Computed values

a-InGaO (In:Ga = 1:5), O atom (bonded to 3 Ga; 2.77 Å from the defect) at an O vacancy holding one H (charge -1; as H on metal; the missing O was bonded to 3 Ga; nearest metals Ga at 1.7 Å, Ga at 1.8 Å, Ga at 2.2 Å, In at 3.2 Å and Ga at 3.4 Å)
functional: HSE06 on r2SCAN geometries
remark: such values missed their lab check; a learned potential made the glass; metals trap two of the electrons, and in HSE06 such forms are almost never as stable as charge +1
¹⁷O QCC (C_Q): 7.03 MHz

In-Ga-Zn oxide (amorphous, 1:1:4 metal atomic ratio), O atom (bonded to 1 In, 1 Ga and 1 Zn; 3.29 Å from the defect) at an O vacancy (charge 0; the missing O was bonded to 3 Zn; nearest metals Zn at 1.6 Å, Zn at 1.7 Å, Zn at 2.1 Å, Zn at 3.0 Å and Zn at 3.0 Å)
functional: LAK on r2SCAN geometries
remark: such values missed their lab check; a learned potential made the glass
¹⁷O QCC (C_Q): 4.23 MHz